Computed values

When Al2GaP2As (space group No. 44) is calculated with PET-OMat-S (machine-learned potential), the energy of formation is -0.52 eV/atom.
We ran DFT-r2SCAN on ordered SrAl0.5In0.5Sn (space group No. 186) and found that its energy of formation is -0.57 eV/atom.